## tetragonal Ag9Li [P4/m]
r2SCAN meta-GGA results
V/N: 17 Å³ per atom

## orthorhombic FeGaAl [Pmmm]
MACE-MPA-0 (machine-learned potential) results
V/N: 15 Å³ per atom